## unimolecular decomposition TiI⁻ → Ti⁻ + I in vacuum
ωB97M-V//ωB97X-D3(BJ) results
remark: not checked against measurements; includes a large, rough spin-orbit shift
energy of dissociation at 0 K: 4.10 eV

## gas-phase ion-pair formation e⁻ + CuH(hfac) → CuH⁺ + hfac⁻ + e⁻, hfac: hexafluoroacetylacetonato
r2SCAN-D4//ωB97X-D3(BJ) results
remark: not checked against measurements
thermodynamic energy threshold E_thr at 0 K: 8.56 eV

## CH3NC(CH3)NCO adsorbed on Cu(111)
detailed balance with unit sticking on r2SCAN+rVV10//rev-vdW-DF2 results
remark: the same calculation in rev-vdW-DF2 missed its lab check on binding energies
log10(k_des/s⁻¹) at 200 °C: 1.1
log10(k_des/s⁻¹) at 300 °C: 4.1
log10(k_des/s⁻¹) at 400 °C: 6.2

## 4H-SiC (space group P63mc), F on C's site next to N on C's site, 4H polytype, charge -1, spin 1/2, on the hexagonal site of C and the quasi-cubic site of C, about C1 symmetry, nucleus: C with 4 Si at 1.87 to 1.93 Å, 4.71 Å from the atom with the most spin
DFT-HSE06 results
¹³C hyperfine tensor eigenvalue with the smallest absolute value: 33.7 MHz
A(¹³C) principal value (second largest in magnitude): 34.0 MHz
A(¹³C) principal value (largest in magnitude): 44.9 MHz
core spin-polarisation contribution to the ¹³C Fermi contact term: -3.00 MHz

## outward migration of sulfur at Rh(111), S areal density 1.8 nm⁻², from the energetically preferred site 2.15–4.3 Å below the surface to that in the top 2.15 Å
r2SCAN+rVV10 + harmonic transition-state theory on rescaled rev-vdW-DF2 geometries and vibrations results
remark: not checked against measurements; the slab may have a lower magnetic state; rough, as the saddle is mainly a motion of other atoms; the saddle leads to a state with a displaced host atom
log₁₀ k (T = 200 °C, k in s⁻¹): 5.2
log₁₀ k (T = 300 °C, k in s⁻¹): 6.6
log₁₀ k (T = 400 °C, k in s⁻¹): 7.6

## gas-phase dissociative electron attachment e⁻ + GeMe3Cl → GeMe3 + Cl⁻
B2GP-PLYP-D3(BJ)//ωB97X-D3(BJ) results
remark: not checked against measurements
thermodynamic energy threshold E_thr at 0 K: 0.97 eV

## the gas-phase reaction TiCl4(AsH3) → TiCl4 + AsH3
ωB97M-V//PBE0-D3(BJ) results
remark: not checked against measurements
BDE at 298 K: 2.9 kJ/mol
reaction Gibbs energy, ΔrG, at T = 298 K and p = 1 bar: -37 kJ/mol
reaction Gibbs energy, ΔrG, at T = 500 K and p = 1 bar: -65 kJ/mol
reaction Gibbs energy, ΔrG, at T = 700 K and p = 1 bar: -93 kJ/mol

## 2×1-reconstructed Si(100) with both atoms of each dimer terminated by one H apiece, reaction Si-H* + MoCl5 → Si-MoCl4* + HCl, at a gas pressure of 10 Pa, in a 1.18 nm² simulation cell
transition-state theory on r2SCAN+rVV10 results
remark: this method missed its lab check on sticking probabilities; with estimated vibrations
Arrhenius Ea of the reaction from the adsorbed state at 250 °C: 0.71 eV
log10 of the first-order pre-exponential factor for reaction of the adsorbed species in s⁻¹ at 250 °C: 12.4
log10 of the rate constant from the adsorbed state in s⁻¹ at 250 °C: 5.5
common logarithm of the rate coefficient for the reverse process (per second) at 250 °C: 8.1
decadic logarithm of the reaction probability per incident molecule at 250 °C: -4.8

## solid Ge3NH9 (SMILES [GeH3][N]([GeH3])[GeH3]), molecular crystal, P-1 symmetry, primitive-cell Z = 2, hypothetical structure with the Si analogue as template
r2SCAN-D4//rev-vdW-DF2 results
remark: the same calculation in rev-vdW-DF2 missed its lab check on differences between like compounds; melting and decomposition are ignored
log10 of the -125 °C saturation vapor pressure in Pa: -2.3
log10 of the -75 °C saturation vapor pressure in Pa: 2.0
log10 of the -25 °C saturation vapor pressure in Pa: 4.6
log10 of the 25 °C saturation vapor pressure in Pa: 6.3
solid–vapour equilibrium temperature at 1 Torr: 200 K

## beta-Si3N4 (space group P63/m), Pt on Si's site, charge -3, spin 1/2, about C1 symmetry, nucleus: Si with 4 N at 1.70 to 1.76 Å, 2.84 Å from the atom with the most spin
DD-PBE0 on HSE06 geometries results
remark: the isotropic part lacks core polarization
²⁹Si Fermi contact term: 5.72 MHz
axial spin-dipolar term b of the ²⁹Si A-tensor (A∥ = a_iso + 2b): -0.55 MHz

## one Sb atom on free-standing monolayer 1H-WSe2 with two neighbouring Se vacancies in the upper face
HSE06+rVV10 on r2SCAN+rVV10 geometries results
remark: the same calculation in r2SCAN+rVV10 missed its lab check
binding energy at the most stable site, relative to the free atom (positive = bound): 3.86 eV
penetration transition-state energy vs. free atom: 1.88 eV
lowest-energy-site energy with respect to an adatom on the pristine monolayer: -3.55 eV
energy difference between the penetration transition state and an adatom on the pristine sheet, positive if the transition state is higher: 2.18 eV

## a free-standing (0001) film of 4 cation layers cut from wurtzite (P63mc) GaN, bare, faces named by its polarization as cut
PBEsol on r2SCAN+rVV10 geometries results
remark: not checked against measurements; the film left that phase as it relaxed, and what it became depends on the search
surface excess energy per unit area relative to the parent crystal, averaged over both sides: 2.289 J/m^2
energy above the bulk wurtzite phase (P63mc): 627.5 meV per cation
vacuum level difference between the polar faces (positive minus negative): 0.01 eV

## Ca-doped m-ZrO2 (P21/c), 6.25 cat% Ca, with 3.12% compensating O vacancies, σ = 0, single SQS configuration, Zr30Ca2O62
HSE06 on r2SCAN+rVV10 geometries results
remark: not checked against measurements
calculated band gap (counting any defect levels): 5.0 eV

## amorphous mixed oxide of indium, gallium and zinc in the atomic proportions 4:2:3, Zn atom (bonded to 4 O; 3.22 Å from the defect) at an O vacancy holding two H (charge 0; as two H on metals; the missing O was bonded to 2 In and 2 Ga; nearest metals Ga at 1.7 Å, Ga at 2.2 Å, In at 2.4 Å, In at 2.4 Å and Zn at 3.6 Å)
DFT-r2SCAN results
remark: such values missed their lab check; a learned potential made the glass
⁶⁷Zn quadrupolar coupling constant C_Q: 23.3 MHz
quadrupolar asymmetry: 0.69

## wurtzite-structure AlN with 16.7% of its cation sites occupied by Sc, (0001) thin film under +1% biaxial strain, one quasirandom Al40Sc8N48 supercell
r2SCAN+rVV10 results
cell volume normalized per cation site: 22.11 Å^3
c/a ratio: 1.541
average internal parameter u: 0.3914
(σxx + σyy)/2 with z along the plane normal, tensile positive: 3.7 GPa

## polar o-phase (Pca21) Hf0.5Zr0.5O2 (011) film with 8 layers of metal ions and vacuum on both sides, polar c axis, layer-by-layer Hf/Zr ordering, 3 adsorbed H2O per face per 37 Å² surface unit cell
r2SCAN+rVV10 results
remark: not checked against measurements
mean distance from OH to its 3 neighboring cations at the surface with positive polarization charge: 2.26 Å
average QTAIM charge of OH with 3 cation neighbors at the surface with positive polarization charge: -0.69 e
average cation–H2O bond length for 1-fold coordinated H2O on the positive polar surface: 2.25 Å
average QTAIM charge of H2O with 1 cation neighbor at the surface with positive polarization charge: 0.00 e